Calculated properties

HCOOH on Cl-precovered Mo(321) (7.2 Cl/nm²), 1.11 nm² cell
functional: rev-vdW-DF2
remark: this method missed its lab check on clean surfaces; the layer rearranges into a higher form than its reference, and a lower one may exist
chemisorption or physisorption energy (negative if bound): -1.04 eV
adsorption energy relative to that on the clean surface (positive = destabilized): 0.72 eV

antipolar orthorhombic (Pbca) Hf0.5Zr0.5O2 with Mg on 6.25% of the cation sites and W on 6.25% of the cation sites, stress-free, one quasi-random Hf14Zr14Mg2W2O64 cell
functional: r²SCAN+rVV10
volume per cation site: 32.89 Å3

H loss from adsorbed Si3H8 to give SiH3SiHSiH3* and H* on the Ni/Si termination of NiSi(111) after preadsorption of 1.7 CH2CHCH2/nm², 1.16 nm² cell
functional: harmonic transition-state theory on RPBE//rev-vdW-DF2
remark: getting through the layer probably has a higher barrier
log10 of the reverse reaction rate per site in s⁻¹ at unit coverages and 300 °C: -0.3
log10(reaction probability per collision from the gas) at 300 °C, site blocking by the layer ignored: -10.3

Al4Sb3As (space group P-43m), Ir on Al's site, an ordered alloy
functional: DD-RSH-CAM
nearest-neighbour Ir–As distance, charge state +1: 2.42 Å
distance of the Ir atom from the lattice site, charge +1: 0.16 Å
nearest-neighbour Ir–As distance, charge state 0: 2.43 Å
distance of the Ir atom from the lattice site, charge 0: 0.27 Å
nearest-neighbour Ir–As distance, charge state -1: 2.43 Å
distance of the Ir atom from the lattice site, charge -1: 0.25 Å

(CH3)3CNH2 on EtCp-precovered Ir(111) (1.9 EtCp/nm²), 1.61 nm² cell
functional: RPBE//rev-vdW-DF2
remark: the same calculation in rev-vdW-DF2 missed its lab check on clean surfaces; the clean surface's cell may differ in width
adsorption energy relative to that on the clean surface (positive = destabilized): 0.49 eV

amorphous gallium zinc oxide with an atomic Ga:Zn ratio of 1:5, O atom (bonded to 1 Ga and 3 Zn; 2.90 Å from the defect) at an O vacancy holding one H (charge +1; as H on metal; the missing O was bonded to 1 Ga and 2 Zn; nearest metals Ga at 1.7 Å, Zn at 1.9 Å, Zn at 2.1 Å, Ga at 3.2 Å and Zn at 3.2 Å)
functional: r²SCAN
remark: not checked against measurements; a learned potential made the glass; without the cell's charged background, about 0.2 eV higher per unit of positive charge; with the core hole its sign may differ
initial-state O 1s binding energy relative to the average for oxygen in the defect-free film: 0.43 eV
initial-state O 1s core-level binding energy shift relative to the same atom in the defect-free structure: 0.09 eV

monoclinic HfO2, N substituting for O neighboring Ti substituting for Hf, charge 0, spin 1/2, on the O site with 3 Hf at a mean 2.08 Å, about C1 symmetry, nucleus: N with 1 Ti at 1.95 Å and 2 Hf at 2.16 to 2.22 Å, part of the defect and with the most spin
functional: HSE
remark: this charge is never the stable one
p contribution to the site's PAW-sphere spin magnetisation: 0.524 electrons

zinc-blende ZnSe (space group F-43m), Cl on Se's site next to interstitial H, in its lowest form at each charge
functional: DD-r²SCAN
remark: not checked against measurements
relaxation volume of the defect with charge 0: 4.7 Å3
biaxial strain coefficient of the defect formation energy ((001) plane, tensile positive), lowest value over all orientations, charge state 0: -47 meV/%
maximum dE_f/dε over defect orientations for biaxial tensile strain in the (001) plane, charge state 0: 47 meV/%
rate of change of the formation energy with uniaxial-stress tensile strain along [110], q = 0, lowest value over orientations: -24 meV/%
strain derivative of the defect formation energy for uniaxial stress along [110] (tensile strain positive), charge state 0, maximum over defect orientations: 53 meV/%